{"formula": "CuMn2(PO4)3", "sg": "P-1", "xc": "r2SCAN+U", "electron mass (along [1−10]) [m_e]": 1.9, "electron mass (at 14° from [101]) [m_e]": 29, "electron mass (at 11° from [01−1]) [m_e]": 50}
{"formula": "AsCdCsS3", "sg": "P21/c, #14", "xc": "r2SCAN+rVV10", "electron mass (along b) [m_e]": 1.4, "electron mass (at 15° from c) [m_e]": 1.9, "electron mass (at 15° from the normal to the bc plane) [m_e]": 4.0}
{"formula": "Tm2Cu2O5", "sg": "Pna21", "xc": "r²SCAN", "electron mass (along b) [m_e]": 5.1, "electron mass (along a) [m_e]": 8.6}
{"formula": "Ba3Se2Te", "sg": "Immm, #71", "xc": "r2SCAN+rVV10", "electron mass (along b) [m_e]": 0.36, "electron mass (along a) [m_e]": 0.44, "electron mass (along c) [m_e]": 0.46}
{"formula": "AgTiO(AsO4)", "sg": "C2/c", "xc": "r²SCAN", "electron mass (at 6° from c) [m_e]": 0.74, "electron mass (along b) [m_e]": 2.2, "electron mass (at 6° from the normal to the bc plane) [m_e]": 3.6}
{"formula": "Cs2H9Tc", "sg": "P-62m, #189", "xc": "r²SCAN", "electron mass (in the ab plane) [m_e]": 9.0, "electron mass (along c) [m_e]": 0.88}
{"formula": "CrS6Sc2Tl3", "sg": "C2/m, #12", "xc": "r²SCAN", "electron mass (at 4° from a) [m_e]": 0.94, "electron mass (along b) [m_e]": 2.8, "electron mass (at 4° from the normal to the ab plane) [m_e]": 3.6}
{"formula": "Rb2S6SnY2", "sg": "C2/m, #12", "xc": "r2SCAN+rVV10", "electron mass (along b) [m_e]": 0.51, "electron mass (along a) [m_e]": 0.51, "electron mass (normal to the ab plane) [m_e]": 7.8}
{"formula": "BeCsI3", "sg": "C2/m, #12", "xc": "r2SCAN+rVV10", "electron mass (along b) [m_e]": 0.77, "electron mass (at 22° from the normal to the ab plane) [m_e]": 1.2, "electron mass (at 4° from [10−1]) [m_e]": 2.3}
{"formula": "CuSSrTe2Y", "sg": "Cmcm, #63", "xc": "r2SCAN+rVV10", "electron mass (along a) [m_e]": 0.30, "electron mass (along b) [m_e]": 0.57, "electron mass (along c) [m_e]": 0.77}
{"formula": "GeNp3S8Tl3", "sg": "R-3m, #166", "xc": "r2SCAN+rVV10", "electron mass (in the ab plane) [m_e]": 2.9, "electron mass (along c) [m_e]": 27}
{"formula": "KGdCuO3", "sg": "C2/m", "xc": "r²SCAN", "electron mass (along b) [m_e]": 1.0, "electron mass (at 4° from the normal to the bc plane) [m_e]": 38}